Simulation summary

Formula & Case & Theory & Remark & Isotropic ⁶⁹Ga hyperfine coupling a [MHz] & Axial ⁶⁹Ga hyperfine coupling b (A∥ = a + 2b) [MHz] \\
\hline
GaN & Al atom occupying a Ga lattice site complexed with a Mn atom occupying a Ga lattice site, charge 0, spin 2, about Cs symmetry, nucleus: Ga with 4 N at 1.95 Å, 3.18 Å from the atom with the most spin, mean of 2 alike & PBEsol on HSE06 geometries & the isotropic part lacks core polarization & 19.5 & 0.96 \\
beta-Ga$_{2}$O$_{3}$ & N atom occupying an O lattice site complexed with Li at an interstitial site, charge +1, spin 1/2, on the O site with 3 Ga at a mean 1.87 Å, about C1 symmetry, nucleus: Ga with 5 O at 1.94 to 2.13 Å and 1 N at 1.95 Å, 1.95 Å from the atom with the most spin & DD-PBE0 on HSE06 geometries & the isotropic part lacks core polarization & -118 & 2.11 \\